Calculated properties

Within r2SCAN, zinc at the Σ5 (210)[001] symmetric tilt grain boundary in fcc copper (solute replacing Cu at 1.7 Å from the GB plane, coverage of 1 atom per 0.86 nm²) (remark: this method missed its lab check) is found to have a segregation energy relative to a substitutional site in bulk Cu (negative = favorable segregation) of -0.08 eV.